| formula | space group | system | method | remark | result |
|---|---|---|---|---|---|
| N on O's site with added H near the interface of amorphous Al2O3 on amorphous In3GaZn2O8 | - | 6.9 Å into the amorphous In3GaZn2O8 from interface 1 | r2SCAN meta-GGA | one site in one model; a metastable level in HSE06; the glass itself may hold the carrier; the same calculation in HSE06 missed its lab check | transition level above valence band of amorphous In3GaZn2O8 (+1/0) 0.25 eV |
| rutile TiO2 | - | Ru_Ti, charge +3, spin 1/2, about Cs symmetry, nucleus: O with 1 Ru at 1.74 Å and 2 Ti at 2.19 to 2.20 Å, 1.74 Å from the atom with the most spin | PBEsol on HSE06 geometries | - | isotropic ¹⁷O hyperfine coupling a 0.23 MHz; axial ¹⁷O hyperfine coupling b (A∥ = a + 2b) -0.67 MHz; quadrupole coupling eQVzz/h of ¹⁷O -2.44 MHz; net spin on the atom (in its Voronoi cell) -0.014 electrons |
| 4H-SiC | - | Sc_Si, 4H polytype, charge 0, spin 1/2, on the quasi-cubic site of Si, about Cs symmetry, nucleus: Si with 4 C at 1.87 to 1.88 Å, 1.87 Å from the atom with the most spin, mean of 3 alike | HSE06 hybrid DFT | - | net spin on the atom (in its Voronoi cell) 0.001 electrons; net s spin on the atom (in its PAW sphere) -0.003 electrons; net p spin on the atom (in its PAW sphere) -0.006 electrons; net d spin on the atom (in its PAW sphere) 0.009 electrons |
| aqueous conversion of [Ta(C3H2O4)(C3H3O4)(OH)3]⁻ (octahedral, singlet, ligand bound by 3 carboxyl O, protonated at carboxyl O) to [Ta(C3H2O4)2(OH)2]⁻ (octahedral, singlet, ligand bound by 4 carboxyl O) | - | balanced by liquid water; ligand, in any protonation state: malonate | ωB97M-V/SMD//B3LYP-D4 with 12 explicit outer waters and a learned potential's vibrations | not checked against measurements; unsure by about 10 kJ/mol | standard Gibbs energy change at 25 °C 9.0 kJ/mol |
| a bilayer of ZrSSe (S-Zr-Se from the bottom) on HfSe2 in AbC CbA stacking | - | sites lettered from the bottom, anions in capitals, strained to a common lattice | HSE06-D3(BJ) on r²SCAN+rVV10 geometries | not checked against measurements | electrostatic potential step (vacuum above minus below) -87.3 mV |
| rutile SnO2 | P42/mnm | Cr on Sn's site, charge -1, spin 3/2, about D2h symmetry, nucleus: O with 1 Cr at 2.02 Å and 2 Sn at 2.03 to 2.04 Å, 2.02 Å from the atom with the most spin, mean of 4 alike | r²SCAN on HSE06 geometries | in a test radical the isotropic part was over 25% off the all-electron value | isotropic ¹⁷O hyperfine coupling a 1.25 MHz; axial ¹⁷O hyperfine coupling b (A∥ = a + 2b) -1.21 MHz |
| aqueous-phase oxidation of Al(OH)2(H2O)-NH2 (a model cluster for AlN) with Br2 at the Al-N bond | - | 3 additional explicit water molecules, 1 M etchant, stepwise oxidation | ωB97M-V/SMD//B3LYP-D4 | this method missed its lab check; the metal has fewer neighbors than in many solids, so may react far more easily than its film; the metal may hold too few waters; ωB97M-V's barriers on metals are below measured ones | Gibbs energy barrier at 25 °C (largest rise from the reactants or any minimum reached first) 99.3 kJ/mol; log10 of the Eyring rate per bond in s⁻¹ (25 °C, 1 mol/L of etchant) -4.6 |
| cubic SiC (3C, F-43m) with 3.12% of the silicon atoms replaced by oxygen (1.5×10²¹ cm⁻³) | - | periodically repeated neutral impurities of C2v symmetry, r2SCAN lattice of the pure host, spin-orbit coupling not included | TASK on r²SCAN geometries | not checked against measurements; other states lie between the host-like edges | theoretical change in the band gap on doping (between the host-like band edges) 0.193 eV |
| GeO2 in the amorphous state | - | reaction Ge-O + CH3OH → Ge-OCH3 + H-O of one molecule with one Ge-O bond, at the TS for cleavage of one typical Ge–O bond (length 1.76 Å, Ge–O–Ge angle 116°, Ge center bound to 4 O, departing O to 2 Ge) | r²SCAN+rVV10 | a learned potential made the glass; the highest of 2 saddles; a higher saddle may lie on the way | imaginary wavenumber with the rest of the glass held still 1077 cm-1; distance from the attacked Ge to the leaving O 1.98 Å; distance from the attacked Ge to the molecule's O 1.90 Å; distance from the molecule's O to the transferred H 1.20 Å; distance from the leaving O to the transferred H 1.26 Å |
| bare tetragonal SrTiO3(001), TiO2-ended | - | ordered monolayer of the phosphonic acid C4H11O3P (R-PO(OH)2 → RPO3H* + H*, R = butyl, H* on a surface anion) | r²SCAN+rVV10 on rev-vdW-DF2 geometries | not checked against measurements; a small difference, which magnifies errors; at one density or more, a proton has passed between the heads, so the equation gives their average form | reaction energy per added molecule (on going from 3.30 to 4.95 per nm², negative if favourable) -1.5 eV |
| reaction Ir(hfac)(CO)2* → Ir(CO)2* + hfac* on Ir(111) precovered with 11.2 Al per nm² | - | 1.61 nm² cell, hfac: hexafluoroacetylacetonate | harmonic transition-state theory on r²SCAN+rVV10//rev-vdW-DF2 | the same calculation in rev-vdW-DF2 missed its lab check on clean surfaces' barriers; the surface itself rearranges; the search may have missed a lower arrangement of the layer; the saddle is mainly another motion than the bond's breaking; may be too fast, as any rise to the separated fragments isn't counted; further bonds break past the saddle | log10 of the reaction probability per collision from the gas (300 °C) 0.0 |
| shorted capacitor of monoclinic (P21/c) HfO2 (001) between Ta-ended TaN(111) electrodes | - | 8 cation planes thick, clamped to the polar phase's lattice, twofold axis a along the polar phase's long axis, rock-salt TaN strained to fit the film, abrupt single-domain model | r²SCAN+rVV10 | not checked against measurements | lower principal strain of the electrode to fit the film (positive if tensile) -3.1 %; higher principal strain of the electrode to fit the film (positive if tensile) -2.8 % |
| monoclinic ZrO2 | P2_1/c | Se_O, charge +2, on the O site with 3 Zr at 2.05 to 2.16 Å, atom: O with 1 Se at 1.92 Å and 3 Zr at 2.21 to 2.24 Å, 1.9 Å from the defect | r2SCAN meta-GGA | - | Bader charge of O (ground state) -1.19 e; change in the Bader charge of O (from the perfect crystal) 0.11 e |
| amorphous InGaZnO_x (In/Ga/Zn molar ratio 10/1/1) | - | O atom (bonded to 4 In at 2.11 to 2.27 Å) (the lower in coupling of 2 such), quenched sample no. 5, free of defects | r²SCAN with semicore states | such values missed their lab check; a learned potential made the glass | quadrupole coupling C_Q of ¹⁷O 1.53 MHz |
| amorphous InGaZnO_x (In/Ga/Zn molar ratio 5/1/6) | - | O atom (neighbours Zn at 1.96 Å (which has 4 O), Zn at 1.98 Å (4 O), Zn at 2.03 Å (4 O), In at 2.20 Å (5 O); 2.44 Å from the defect) at an O vacancy (charge 0; the missing O was bonded to 2 In and 2 Zn; nearest metals In at 1.6 Å, In at 1.9 Å, Zn at 2.3 Å, Zn at 2.7 Å and Zn at 2.9 Å) | r²SCAN with half a core hole | such values missed their lab check; a learned potential made the glass | shift of the onset of the O K-edge absorption (relative to the same atom without the defect) -0.20 eV; shift of the centroid of the O K-edge absorption (relative to the same atom without the defect) -0.51 eV |
| conversion of one PtF6(g) with 3 HCHO(g) to Pt(s), releasing 3 CO(g) and 6 HF(g) | - | - | ωB97M-V with measured sublimation enthalpies | this method missed its lab check | reaction enthalpy at 298 K -11.19 eV |